Computed values

Crystal  Space group  Case  Functional  Remark  Result
HfC  Fm-3m  Pt diffusion by exchange with a vacancy, occupying the C lattice site, associated with a missing C atom  RPBE on r2SCAN geometries  not checked against measurements; activation energies built on it missed their lab check  E_m (3D) 3.69 eV; peak energy of the highest impurity–vacancy exchange step, measured from the most strongly bound impurity–vacancy pair 1.93 eV
MoC  P-6m2  Zr diffusion by exchange with a vacancy, occupying the Mo lattice site, associated with a missing Mo atom  RPBE on r2SCAN geometries  not checked against measurements; activation energies built on it missed their lab check  migration energy in the (001) plane 2.94 eV; upper-bound activation energy for migration in three dimensions 2.95 eV; peak energy of the highest impurity–vacancy exchange step, measured from the most strongly bound impurity–vacancy pair 1.49 eV
IrSi  Pnma  vanadium diffusion by exchange with a vacancy, Ir-site species + V_Ir pair, cell setting with b < a < c  optB86b-vdW on r2SCAN geometries  not checked against measurements; an upper bound; activation energies built on it missed their lab check  migration energy in the (011) plane 2.89 eV; upper-bound activation energy for migration in three dimensions 2.91 eV; peak energy of the highest impurity–vacancy exchange step, measured from the most strongly bound impurity–vacancy pair 2.78 eV
Ti2CN  I41/amd  Be migration by the vacancy mechanism, an ordered alloy, on Ti's site, paired with a vacancy of Ti  r2SCAN  not checked against measurements; activation energies built on it missed their lab check  E_m (3D) 3.47 eV; peak energy of the highest impurity–vacancy exchange step, measured from the most strongly bound impurity–vacancy pair 3.47 eV
IrAl  Pm-3m  Au migration by the vacancy mechanism, on Ir's site, paired with a vacancy of Ir  PBEsol on r2SCAN geometries  not checked against measurements; an upper bound; activation energies built on it missed their lab check  E_m (3D) 4.48 eV; peak energy of the highest impurity–vacancy exchange step, measured from the most strongly bound impurity–vacancy pair 2.45 eV
Ni3Si  Pm-3m  diffusion of interstitial Pd  RPBE on r2SCAN geometries  not checked against measurements  E_m (3D) 1.21 eV; dissolution energy of Pd at the rate-limiting saddle point (reference: bulk palladium) 4.53 eV
zinc-blende GaP  F-43m  diffusion of the As(P)-V(P) complex, path: the lowest for long-range travel, charge +1  PBEsol  not checked against measurements  E_mig 2.52 eV; migration volume ΔV_m = ∂E_m/∂P 4.7 Å3; rate of change of the diffusion barrier with equibiaxial tensile strain in the (001) plane, lowest value over orientations -144 meV/%; dE_m/dε for in-plane biaxial strain, (001) plane (ε > 0 in tension, max. over orientations) 195 meV/%; minimum strain derivative of the migration barrier over orientations, uniaxial stress along [110] (tensile strain positive) -101 meV/%; max. dE_m/dε over orientations (uniaxial stress ∥ [110], tensile ε > 0) 119 meV/%
MoN  Pnma  diffusion of interstitial Pd, a > c > b  PBEsol on r2SCAN geometries  not checked against measurements; the perfect host can distort, which makes this less sure  migration energy along [010] 2.44 eV; E_m (3D) 2.80 eV; dissolution energy of Pd at the rate-limiting saddle point (reference: bulk palladium) 10.10 eV; energy of the true interstitial relative to the lowest-energy configuration, in which it occupies a host site 1.06 eV; migration barrier for purely interstitial diffusion, without occupying a host lattice site 2.11 eV
rutile GeO2  -  diffusion of the Ta(Ge)-V(Ge) complex, path: the lowest for long-range travel along one line, charge -3  r2SCAN  not checked against measurements  E_mig 4.21 eV; migration volume ΔV_m = ∂E_m/∂P 7.9 Å3; biaxial strain sensitivity of the activation energy for migration, (001) plane, tension positive -180 meV/%; minimum strain derivative of the migration barrier over orientations, uniaxial stress along [100] (tensile strain positive) -61 meV/%; max. dE_m/dε over orientations (uniaxial stress ∥ [100], tensile ε > 0) -34 meV/%
ZrB2  P6/mmm  Cd migration by the vacancy mechanism, on Zr's site, paired with a vacancy of Zr  PBEsol on r2SCAN geometries  not checked against measurements; activation energies built on it missed their lab check  migration energy in the (001) plane 5.16 eV; upper-bound activation energy for migration in three dimensions 8.69 eV; peak energy of the highest impurity–vacancy exchange step, measured from the most strongly bound impurity–vacancy pair 0.86 eV
AlOs  Pm-3m  Si diffusion by exchange with a vacancy, starting from an Si_Os–V_Os pair, whose minimum-energy arrangement puts Si on the Al sublattice  r2SCAN  not checked against measurements; an upper bound; activation energies built on it missed their lab check  E_m (3D) 2.57 eV; peak energy of the highest impurity–vacancy exchange step, measured from the most strongly bound impurity–vacancy pair 1.88 eV
fluorite CaF2  -  diffusion of interstitial Zn, path: the lowest for long-range travel, charge +2  r2SCAN  not checked against measurements  E_mig 2.07 eV
diffusion of the interstitial C along the coincidence interface of Al3Sc(111) with Si-terminated 3C-SiC(111)  -  domain-matched at 4:13 surface unit cells, 13.9° twist, SiC carrying strains of 4.1% and 4.1%  RPBE  the same calculation in r2SCAN missed its lab check; an idealized interface  migration barrier along [10-1] 1.70 eV; migration barrier along [-12-1] 1.70 eV; lowest-direction migration energy relative to bulk -0.05 eV; migration barrier in the easiest direction minus the bulk's, plus the segregation energy -0.66 eV
Mo3Al  Pm-3n  Na migration by the vacancy mechanism, on Mo's site, paired with a vacancy of Mo  PBEsol on r2SCAN geometries  not checked against measurements; an upper bound; activation energies built on it missed their lab check  migration energy along [010] 4.00 eV; upper-bound activation energy for migration in three dimensions 4.61 eV; peak energy of the highest impurity–vacancy exchange step, measured from the most strongly bound impurity–vacancy pair 2.13 eV
NbB2  P6/mmm  Hf diffusion by exchange with a vacancy, occupying the Nb lattice site, associated with a missing Nb atom  RPBE on r2SCAN geometries  not checked against measurements; activation energies built on it missed their lab check  migration energy in the (001) plane 6.06 eV; upper-bound activation energy for migration in three dimensions 8.99 eV; peak energy of the highest impurity–vacancy exchange step, measured from the most strongly bound impurity–vacancy pair 6.06 eV
Al3Nb  I4/mmm  Na diffusion by exchange with a vacancy, occupying the Al lattice site, associated with a missing Al atom  RPBE on r2SCAN geometries  not checked against measurements; an upper bound; activation energies built on it missed their lab check  migration energy in the (001) plane 1.21 eV; upper-bound activation energy for migration in three dimensions 1.67 eV; peak energy of the highest impurity–vacancy exchange step, measured from the most strongly bound impurity–vacancy pair 0.62 eV
TaN  P-62m  Si migration by the vacancy mechanism, on Ta's site, paired with a vacancy of Ta  HSE06 on r2SCAN geometries  not checked against measurements; a hybrid on so coarse a k-mesh is unreliable in a metal; activation energies built on it missed their lab check  migration energy along [001] 4.35 eV; peak energy of the highest impurity–vacancy exchange step, measured from the most strongly bound impurity–vacancy pair 4.35 eV
Hf  P63/mmc  Pt migration by the vacancy mechanism, on Hf's site, paired with a vacancy of Hf  RPBE on r2SCAN geometries  not checked against measurements  migration energy in the (001) plane 0.74 eV; upper-bound activation energy for migration in three dimensions 0.81 eV; peak energy of the highest impurity–vacancy exchange step, measured from the most strongly bound impurity–vacancy pair 0.74 eV; E_b(solute–vacancy), with E_b > 0 for attraction 0.15 eV
TiSi  Pnma  diffusion of interstitial Ge, a > c > b  r2SCAN  not checked against measurements  migration energy along [010] 1.88 eV; E_m (3D) 2.26 eV; dissolution energy of Ge at the rate-limiting saddle point (reference: bulk germanium) 6.23 eV; energy of the true interstitial relative to the lowest-energy configuration, in which it occupies a host site 0.57 eV; migration barrier for purely interstitial diffusion, without occupying a host lattice site 1.31 eV
W  Pm-3n  La diffusion by exchange with a vacancy, occupying the W lattice site, associated with a missing W atom  PBEsol on r2SCAN geometries  not checked against measurements  migration energy along [010] 5.28 eV; upper-bound activation energy for migration in three dimensions 5.77 eV; peak energy of the highest impurity–vacancy exchange step, measured from the most strongly bound impurity–vacancy pair 5.28 eV; E_b(solute–vacancy), with E_b > 0 for attraction 3.80 eV
diffusion of the pair of substitutional Cu and a vacancy on Si sites along the coincidence interface of tetragonal WSi2(110) with Ti-terminated TiN(111)  -  matched at 4:9 surface cells, rotated by 0.2°, TiN strained by 1.2% and 0.4%  PBEsol  the same calculation in r2SCAN missed its lab check; an idealized interface  migration barrier along [-111] 1.77 eV; migration barrier in the plane, perpendicular to [-111] 1.77 eV; lowest-direction migration energy relative to bulk 1.12 eV; migration barrier in the easiest direction minus the bulk's, plus the segregation energy 0.65 eV
TaTiN2  I4_1/amd  diffusion of interstitial Na, chemically ordered alloy  optB86b-vdW on r2SCAN geometries  not checked against measurements  migration energy along [100] 0.91 eV; E_m (3D) 0.96 eV; dissolution energy of Na at the rate-limiting saddle point (reference: bulk sodium) 9.61 eV; energy of the true interstitial relative to the lowest-energy configuration, in which it occupies a host site 0.27 eV; migration barrier for purely interstitial diffusion, without occupying a host lattice site 0.67 eV
rhombohedral LaAlO3  R-3c  Ca migration by the interstitial mechanism, path: the lowest for long-range travel along one line, charge +2  PBEsol  an unconfirmed saddle; not checked against measurements  E_mig 1.38 eV
diffusion of the pair of substitutional Cu and a vacancy on Ni sites along the Σ9 (221)[1-10] symmetric tilt grain boundary in CsCl-type NiAl  -  -  r2SCAN  not checked against measurements; a lower path may exist  migration barrier along [1-10] 2.19 eV